Calculated properties

We ran r2SCAN, against HSE06's band edges on interstitial hydrogen in magnesium thioaluminate in Fd-3m, no. 227 and found that its interstitial hydrogen's donor level below the conduction-band bottom is 1.05 eV, its defect's acceptor level, above the valence-band top is 2.44 eV and its defect's deepest level, from the nearer band edge is 1.05 eV.

We ran r2SCAN+rVV10, against HSE06's band edges on interstitial H in KLuSnO4 in Pmc21 and found that its interstitial hydrogen's donor level below the conduction-band bottom is 0.35 eV, its defect's acceptor level, above the valence-band top is 3.82 eV, its defect's deepest level, from the nearer band edge is 0.35 eV and its formation energy of interstitial H⁺ at the valence-band top, from H2 gas is -1.75 eV.

When interstitial hydrogen in monoclinic lithium hexachloroindate is calculated with r2SCAN+rVV10, against HSE06's band edges, the interstitial hydrogen's donor level below the conduction-band bottom is 0.84 eV, the defect's acceptor level, above the valence-band top is 4.12 eV and the defect's deepest level, from the nearer band edge is 0.84 eV.

When interstitial H in MgZn2S3 in Cmc21 is calculated with r2SCAN+rVV10, against HSE06's band edges, the interstitial hydrogen's donor level below the conduction-band bottom is 1.65 eV, the defect's acceptor level, above the valence-band top is 2.23 eV and the defect's deepest level, from the nearer band edge is 1.65 eV.

When interstitial hydrogen in ThK$_2$S$_3$ in C2/m, no. 12 is calculated with r2SCAN+rVV10, against HSE06's band edges, the interstitial hydrogen's donor level below the conduction-band bottom is 1.60 eV, the defect's acceptor level, above the valence-band top is 2.37 eV and the defect's deepest level, from the nearer band edge is 1.60 eV.

We ran r2SCAN, against HSE06's band edges on interstitial H in Mg2OsH6 in Fm-3m and found that its interstitial hydrogen's donor level below the conduction-band bottom is 1.08 eV, its defect's acceptor level, above the valence-band top is 3.56 eV and its defect's deepest level, from the nearer band edge is 1.08 eV.

We ran r2SCAN+rVV10, against HSE06's band edges on interstitial hydrogen in V$_2$TaSbO$_{10}$ in P2$_1$/c, no. 14 and found that its interstitial hydrogen's donor level below the conduction-band bottom is 1.00 eV and its defect's deepest level, from the nearer band edge is 1.00 eV.

We ran r2SCAN, against HSE06's band edges on interstitial H in SnO(SO4) in C2/c and found that its interstitial hydrogen's donor level below the conduction-band bottom is 1.24 eV and its defect's deepest level, from the nearer band edge is 1.24 eV.

When interstitial hydrogen in BeK$_2$H$_4$ in P2$_1$/m, no. 11 is calculated with r2SCAN+rVV10, against HSE06's band edges, the interstitial hydrogen's donor level below the conduction-band bottom is 2.32 eV, the defect's acceptor level, above the valence-band top is 3.42 eV and the defect's deepest level, from the nearer band edge is 2.32 eV.

We ran r2SCAN+rVV10, against HSE06's band edges on interstitial hydrogen in HgCaO$_2$ in R-3m, no. 166 and found that its interstitial hydrogen's donor level below the conduction-band bottom is 1.35 eV and its defect's deepest level, from the nearer band edge is 1.35 eV.